Computed values

| compound | space group | theory | remark | ΔH_f [eV per atom] |
|---|---|---|---|---|
| Ag2SnTe3 | Cmc2_1 | AM05 | doubtful: it includes the strain energy of another functional's geometry | -0.09 |